Computed values

r2SCAN meta-GGA gives an O atom (bonded to 4 In; 2.99 Å from the defect) at an O vacancy (charge 0; the missing O was bonded to 3 In and 1 Zn; nearest metals In at 1.8 Å, Zn at 2.4 Å, In at 2.6 Å, In at 2.7 Å and In at 3.0 Å) in amorphous indium zinc oxide with an atomic In:Zn ratio of 5:1 (remark: such values missed their lab check; a learned potential made the glass; it may ionize in a larger cell) a quadrupole coupling C_Q of ¹⁷O of -3.43 MHz and a field-gradient asymmetry η of 0.78. PBE0-D3(BJ)//ωB97X-D3(BJ) predicts that the SiH3⁺ + Si2H5 + 2e⁻ fragmentation channel of gas-phase Si3H8 under electron impact (remark: not checked against measurements) has a thermochemical threshold energy at 0 K of 11.34 eV. RPBE//rev-vdW-DF2 predicts that AlBrI(a) → AlI(a) + Br(a) on the Al-terminated (110) face of Al3Ti has an activation barrier from the adsorbed reactant of 0.32 eV. LC-ωPBE-D3(BJ)/SMD//B3LYP-D4 predicts that the aqueous cleavage of the Ge-O bond of GeH(GeH3)2-OH (a cluster model of germanium) by HF with H3O⁺ (3 extra explicit H2O, [preassociated etchant] = 1 M, associative mechanism) (remark: this method missed its lab check; a structure keeps a stray imaginary mode) has a Gibbs energy of the first transition state relative to the separated reactants (Ge-F forms and H transfer, 25 °C) of 12.2 kJ/mol. HSE06 on r2SCAN geometries gives a Ga atom (bonded to 4 O at 1.85 to 1.97 Å) in low-density amorphous InGaZnO4 (5.24 g/cm³) (no defects, quench #1) (remark: such values missed their lab check; a learned potential made the glass) a quadrupole coupling C_Q of ⁷¹Ga of -22.9 MHz. transition-state theory on optB88-vdW//r2SCAN+rVV10 gives the reaction Mo(cht)(CO)3 → Mo(cht)(CO)2* + CO* (Mo(cht)(CO)3 = tricarbonyl(cycloheptatriene)molybdenum) on bare (100) face of TiN (A = 1.16 nm², P = 10 Pa) (remark: r2SCAN+rVV10 missed its lab check on sticking probabilities; the adsorbed molecule has a nearly broken bond; the product can fall back, so it assumes a further step that takes 1 s) a log10 of the net rate per site in s⁻¹, ignoring competing reactions (150 °C) of -2.4, a log10 of the net rate per site in s⁻¹, ignoring competing reactions (250 °C) of 0.4, a log10 of the net rate per site in s⁻¹, ignoring competing reactions (350 °C) of 2.1 and a log10 of the net rate per site in s⁻¹, ignoring competing reactions (450 °C) of 1.2. r2SCAN+rVV10//rev-vdW-DF2 gives the surface reaction cyclo[C(CHCH2)CH(O)CHCHCHCH](ads) → cyclo[C(CHCH)CH(O)CHCHCHCH](ads) + H(ads) on Ru(10-15) (remark: the same calculation in rev-vdW-DF2 missed its lab check) an activation barrier from the adsorbed reactant of 0.83 eV. r2SCAN meta-GGA predicts that polar orthorhombic (Pca21) HfO2 with B on 6.25% of the cation sites and compensating vacancies on 1.56% of the O sites (cell and ions relaxed to zero stress, single Hf30B2O63 SQS cell) (remark: not checked against measurements) has a Hill bulk modulus of 197 GPa and a Hill shear modulus of 98 GPa. r2SCAN+rVV10 on rescaled rev-vdW-DF2 geometries gives a single S-for-Ni substitution 0.5 Å under the mixed Ni–Si termination of NiSi(111) (axis convention b < a < c, S relaxes away from the substitutional site) (remark: the same calculation in rev-vdW-DF2 missed its lab check on pure metals; metastable, as the impurity lies lower away from the site) a substitution energy (S taken from gaseous H2S minus H2, Ni returned to ferromagnetic solid Ni) of 0.09 eV and a segregation energy (from the like site 4.0 Å deep, negative if this site is favored) of -3.13 eV. HISS predicts that oxygen interstitial (O_i) in amorphous Ga-Zn oxide with Ga:Zn = 2:1 (local structure when q = 0: peroxide unit, O–Ga/O–Zn = 1.89/2.22 Å for one O and 1.86/2.05 Å for the other) (remark: a learned potential made the glass; not checked against measurements, and a related check on crystals missed; a single hole may be bound too weakly; one site in one model) has a transition level below conduction band (0/-1) of 1.59 eV, a transition level below conduction band (-1/-2) of 2.43 eV, a transition level above valence band (0/-1) of 2.68 eV and a transition level above valence band (-1/-2) of 1.84 eV. RPBE + transition-state theory with r2SCAN vibrations predicts that a Si interstitial in pentatungsten trisilicide (W5Si3) (space group I4/mcm) (remark: the same calculation in r2SCAN missed its lab check on diffusion in compounds; the barrier is too low for transition-state theory) has a log10 of the defect's own diffusion coefficient in cm²/s at 300 °C (along c) of -4.0. rev-vdW-DF2 gives the elementary step MoF6* + Al* → MoF5* + AlF* on Mo(111) (remark: this method missed its lab check; further bonds break past the saddle) an activation barrier from the separately adsorbed reactants of 0.62 eV. DFT-LDA predicts that trilayer WS2–MoS2–WS2 stacked AbA–BcB–CbC from the bottom up (registry given bottom first, anions in caps, strained to a shared lattice constant a) (remark: not checked against measurements; the LDA lacks long-range dispersion) has an interlayer binding energy (per interface) of 12.73 meV/Å². r2SCAN meta-GGA gives an In atom (bonded to 6 O; to 5 O without the defect; 2.89 Å from the defect) at interstitial H (charge -1; as a hydroxyl; nearest metals Zn at 2.3 Å, Ga at 2.4 Å, Ga at 2.4 Å, In at 2.8 Å and In at 2.9 Å) in amorphous indium gallium zinc oxide with an atomic ratio of In:Ga:Zn = 2:2:1 (remark: such values missed their lab check, which had only other elements; a learned potential made the glass; it may ionize in a larger cell; metals trap two of the electrons, and in HSE06 such forms are almost never as stable as charge +1) a quadrupole coupling C_Q of ¹¹⁵In of -204 MHz and a field-gradient asymmetry η of 0.49. TASK on r2SCAN geometries gives 4H-SiC (P63mc) with As on 0.781% of the C sites (3.8×10²⁰ cm⁻³) (periodic array of neutral dopants, site beside 4 Si (hexagonal), at the undoped r2SCAN lattice, site symmetry 3m, no spin-orbit coupling) (remark: not checked against measurements; another form is close in energy, and other methods may prefer it) a Fermi level above the conduction band edge (undoped host with as many electrons in rigid bands) of 0.245 eV and a density of states at the Fermi level (undoped host with as many electrons in rigid bands) of 3e+21 per eV per cm³. r2SCAN on r2SCAN+rVV10 geometries predicts that a C atom (in C8H13HfO; bonded to 3 H and C) of the adsorbed product of the step O-H* + Hf(MeCp)2Me(OMe) → O-Hf(MeCp)Me(OMe)* + MeCpH on hydroxyl-covered monoclinic HfO2(-111) with OH densities of 2.3 nm⁻² (terminal) and 2.3 nm⁻² (bridging) (surface coverage 0.76 nm⁻²) (remark: the product may have lower forms) has a Bader charge of C (ground state) of 0.09 e, a Bader charge of C (with the core hole, counting its charge) of -1.10 e and an adsorbate's gain of Bader electrons with the core hole (which overstates the charge transfer) of 0.09.